DFT results

Compound & Case & Theory & Remark & Result \\
\hline
β-Si$_{3}$N$_{4}$(0001) surface with 6.0 NH$_{2}$ and 6.0 NH groups per nm² & surface N atom (bonded to 2 Si, and to Hf of the adsorbate; 1.4 Å below the adsorbate-free surface's top heavy atom) beside the adsorbed product of the step N-H* + Hf(OMe)4 → N-Hf(OMe)3* + MeOH, areal coverage of 0.67 per square nanometer & PBEsol ΔSCF on r2SCAN+rVV10 geometries & its lab check passed, but had no case like this; the product may have lower forms & E$_{B}$(N 1s) (adsorbate-free surface E$_{vac}$ = 0, calibrated to one experimental line) 399.72 eV; N 1s chemical shift referenced to the substrate's own N 1s line -0.83 eV \\
amorphous SiO2 with 4.1 OH per nm² & N atom (in C16H41HfN4; bonded to 2 C and Hf; N-C 1.46 Å, N-Hf 2.01 Å) of reacted Hf(NEt2)4 (turned into C16H41HfN4 (with H from the slab, on O)), coverage 0.34 per nm² & r2SCAN ΔSCF on r2SCAN+rVV10 geometries & its lab check passed, but had no case like this; one small patch, and a learned potential made the glass; the surface is metastable, as it has a lower form; other products may be lower & E$_{B}$(N 1s) (adsorbate-free surface E$_{vac}$ = 0, calibrated to one experimental line) 402.86 eV \\